DFT results

Q: What does RPBE give for the (111) surface of U4Ru7Ge6 (Im-3m)?
A: The DFT-RPBE N2 adsorption energy is -0.15 eV.